DFT results

* (110)-oriented IrO2 with a clean surface, etch step SF6(g) → 3 F (each on 1 Ir) + SF3 (on 1 O) (SF6 breaking its S-F bond), cell area 1.20 nm²: rev-vdW-DF2//r²SCAN+rVV10 (remark: not checked against measurements; a structure isn't fully relaxed; its electronic state is in doubt) barrier height for the reverse reaction 3.75 eV
* O-vacancy defect near the interface of an amorphous Al2O3 film on amorphous SiO2, 0.5 Å into the amorphous SiO2 from interface 1, total charge +2, reaction: H in the O vacancy + H on a nearby anion → the vacancy + H2: HSE06 hybrid DFT (remark: one path at one site in one model; an end point may not be fully relaxed; the products have a lower arrangement; not checked against measurements) backward barrier 0.27 eV, energy difference between final and initial states, E_f − Ei 1.23 eV
* Si dangling bond (Si₂Ge back-bonds) near the interface of SiO2 with Si0.5Ge0.5(001) strained to the Si lattice, 0.8 Å into the Si0.5Ge0.5 from interface 2, total charge +1, reaction: Si-H + H in a bond of the channel → bare Si + H2: HISS (remark: one path at one site in one model; the H2 is bound to the site; the same calculation in HSE06 missed its lab check) backward barrier 0.40 eV
* Br-terminated Ge(111) with one Br per top-layer Ge atom, etch step (*Ge)2GeBr2 + HCl(g) → (*Ge)GeBr2Cl + *GeH (HCl breaking the Ge-Ge back bond; once the site has reacted with 1 Br2), cell area 1.25 nm²: rev-vdW-DF2//r²SCAN+rVV10 (remark: r2SCAN+rVV10 missed its lab check on barriers; a barrierless path may exist; a higher saddle may lie on the way; an adsorbed atom starts beneath the surface; includes the strain of a crowded layer; other bonds change too; the path was followed in a higher electronic state; the saddle covers only a later part of the step; the saddle covers only part of the step) barrier height for the reverse reaction 0.61 eV
* Si dangling bond back-bonded to three Si atoms near the SiO2/Si(001) interface, 0.7 Å into the Si from interface 2, total charge +1, reaction: Si-H → bare Si + H on a nearby anion: HSE06 hybrid DFT (remark: one path at one site in one model; this method missed its lab check) backward barrier 0.41 eV
* bare wurtzite ZnO(10-10), ligand transfer O* + BF3 → O-BF2* + F*, which hands F to a top Zn atom (originally bonded to 3 O), 1.34 nm² cell: RPBE//r²SCAN+rVV10 (remark: not checked against measurements; a higher saddle may lie on the way; the saddle covers only part of the step) barrier height for the reverse reaction 0.18 eV
* As dangling bond backed by two Ga and one As, near the Al2O3/As-terminated GaAs(001) interface, 1.2 Å into the GaAs from interface 1, the upper As-terminated (001) face of GaAs against Al2O3, total charge 0, reaction: As-H → bare As + H in a nearby bond: RPBE (remark: one path at one site in one model; the products have a lower arrangement; not checked against measurements) backward barrier 0.67 eV, energy difference between final and initial states, E_f − Ei 0.30 eV
* low-cristobalite SiO2(101) carrying 4.9 single (Q³) SiOH groups per 100 Å², reaction O-SiCl3* + H2O + pyridine → O-SiCl2(OH)* + pyridine·HCl (co-reactant's ligand exchange; following O-H* + SiCl4 → O-SiCl3* + HCl; the grafted Si is bonded to one O of the surface), simulation cell of area 1.63 nm²: HSE06-D3(BJ)//r²SCAN+rVV10 with a ωB97M-V cluster correction (remark: r2SCAN+rVV10 missed its lab check on barriers; a higher saddle may lie on the way; the saddle covers only a later part of the step; the saddle covers only part of the step) reverse barrier from the adsorbed products 0.65 eV